Calculated properties

When W2VCN2 (space group P3m1) is calculated with DFT-PBEsol, the resistivity times mean free path, ρλ (along c) is 12.71 10⁻¹⁶ Ω m².

We ran PW91 on Bi2NdO4Br (space group P4/mmm) and found that its largest spin moment on one atom is 2.973 μB.

We ran rev-vdW-DF2 on the hafnium iron germanide HfFeGe (space group P-62m) (-3% equibiaxial strain in (10-10), other strain components zero) and found that its density of states within about 0.2 eV of the Fermi level is 0.522 states/eV per atom.

We ran MACE-MPA-0 (machine-learned potential) on TaW2Co8Ni intermetallic (space group Pmm2) (remark: without LO-TO splitting) and found that its highest zone-center phonon is 257 cm-1.